## tetragonal Si3Ge(112) [diamond structure (110)]/cubic CdSe(110) interface
r²SCAN+rVV10 with HSE06 band edges results
valence band lineup (Si3Ge measured from CdSe): 1.70 eV
conduction band lineup (Si3Ge measured from CdSe): 1.14 eV

## tetragonal Co2B(101)/rhombohedral SrZrN2(10-14)
r²SCAN+rVV10 results
minimum distance across the interface d_min: 1.93 Å
interface dipole potential step ΔV: 2.16 eV

## β-Ga1.5Al0.5O3/β-In0.5Al1.5O3 interface on β-Ga2O3(001)
a dielectric-dependent hybrid + spin-orbit coupling results
remark: this method failed a lab check: barrier for holes
valence band lineup (β-Ga1.5Al0.5O3 measured from β-In0.5Al1.5O3): 0.323 eV

## Pt(111) coating on MoO2(−101) (tugarinovite type)
r²SCAN+rVV10 results
remark: this method failed its lab check
work of separation: 1.37 J m⁻²
W_adh (upper limit 2 × metal surface energy): 1.37 J m⁻²
Young contact angle θY: 110 deg

## tetragonal WB(001)/γ-Li3PO4(100)
r²SCAN+rVV10 results
minimum distance across the interface d_min: 2.37 Å
interface dipole potential step ΔV: 1.93 eV

## CsCl-type PrMg(110)/cubic Mg2Ge(111)
r²SCAN+rVV10 with HSE06 band edges results
remark: this method failed a lab check: a barrier's change between two metals on one substrate; 4f levels left out
n-type Schottky barrier: 0.09 eV
p-type Schottky barrier: 0.34 eV

## LaPt5 on 3C-SiC(001)
DFT (r2SCAN) results
interfacial energy: 0.77 J m⁻²

## Pm-3m Ca3PN(110) on P213 ZrOS(110)
r²SCAN+rVV10 results
work of separation: 1.25 J m⁻²
minimum distance across the interface d_min: 1.90 Å
interface dipole potential step ΔV: -2.05 eV

## 6H-SiC(0001) covered by Zr5Pb3
r²SCAN with HSE06 band edges results
remark: this method failed its lab check
n-type Schottky barrier: 0.87 eV
p-type Schottky barrier: 2.04 eV

## face-centered cubic Pt(110)/monoclinic ZnV2O6(001)
r²SCAN+rVV10 with HSE06 band edges results
remark: this method failed a lab check: a barrier's change between two metals on one substrate
n-type Schottky barrier: 1.03 eV
p-type Schottky barrier: 2.56 eV

## AlN(10-10) covered by Ta3Au
DFT (r2SCAN) results
interfacial energy: 2.20 J m⁻²

## film of a-La0.6Ga0.4O1.5 on 4H-SiC
r²SCAN with hybrid band edges results
remark: a learned potential made the glass
valence band lineup (4H-SiC measured from La0.6Ga0.4O1.5): 1.928 eV

## rhombohedral YOF(0001)/face-centered cubic Pt(100)
r²SCAN+rVV10 results
remark: this method missed its lab check
out-of-plane static dielectric constant of the film material (bulk value): 11.3
bulk high-frequency dielectric constant of the film material along the film normal: 3.11

## tetragonal MoO2(100)/face-centered cubic Rh(110)
r²SCAN+rVV10 results
work of separation: 2.07 J m⁻²
minimum distance across the interface d_min: 1.95 Å
work function of MoO2 minus that of Rh: 1.80 eV

## AlN(0001) covered by CoSi
DFT (r2SCAN) results
interfacial energy: 2.68 J m⁻²

## Sb occupying the Si site at the SiO2/Si(110) boundary, graded model, areal density 1.59 × 10¹⁴ cm⁻²
hybrid DFT (HSE06) results
remark: another sort of site lies lower; a nearly equal site gives another shift; an idealized interface; this method failed its lab check
interface segregation energy E_seg with respect to bulk Si: -0.09 eV

## AlN(0001) covered by NbPt2
r²SCAN with HSE06 band edges results
remark: this method failed its lab check
n-type Schottky barrier: 2.99 eV
p-type Schottky barrier: 2.62 eV

## 3C-SiC(110) covered by TaIr3
DFT (r2SCAN) results
interfacial energy: 2.32 J m⁻²

## InP0.75As0.25/InP0.875As0.125 interface on InP(001)
HSE06 + spin-orbit coupling results
conduction band lineup (InP0.875As0.125 measured from InP0.75As0.25): 0.055 eV
valence band lineup (InP0.75As0.25 measured from InP0.875As0.125): 0.085 eV
calculated Eg(InAs0.25P0.75): 1.094 eV
calculated Eg(InAs0.125P0.875): 1.234 eV

## I4/mmm Ca4P2O(001) on F-43m InSb(110)
r²SCAN+rVV10 results
work of separation: 0.62 J m⁻²
minimum distance across the interface d_min: 2.65 Å
interface dipole potential step ΔV: -1.29 eV

## face-centered cubic Rh(100)/tetragonal SnO(001)
r²SCAN+rVV10 with HSE06 band edges results
remark: this method failed a lab check: a barrier's change between two metals on one substrate
n-type Schottky barrier: 0.21 eV
p-type Schottky barrier: 0.04 eV

## B1 MgO(100)/cubic Si(100)
r²SCAN+rVV10 results
minimum distance across the interface d_min: 1.76 Å
interface dipole potential step ΔV: -2.59 eV

## film of a-Tm0.7La0.3O1.5 on GaN
r²SCAN with hybrid band edges results
remark: a learned potential made the glass; 4f levels left out
valence band lineup (GaN measured from Tm0.7La0.3O1.5): 0.856 eV

## PdSn3 on c-BN(110)
r²SCAN with HSE06 band edges results
remark: this method failed its lab check
n-type Schottky barrier: 2.42 eV
p-type Schottky barrier: 3.36 eV